Simulation summary

gas-phase dissociation GeMe3F → GeMe3 + F by r²SCAN-D4//ωB97X-D3(BJ) (remark: not checked against measurements) => D_0 5.69 eV
gas-phase dissociation SiMe2(NMe2)2 → SiMe(NMe2)2 + CH3 by CCSD(T)//ωB97X-D3(BJ) (remark: not checked against measurements) => D_0 3.92 eV
the gas-phase dissociation GeH3 → GeH2 + H by r²SCAN-D4//ωB97X-D3(BJ) (remark: not checked against measurements) => D_0 2.61 eV
TaO2H → TaO2 + H (gas phase) by CCSD(T)//ωB97X-D3(BJ) (remark: not checked against measurements) => D_0 3.02 eV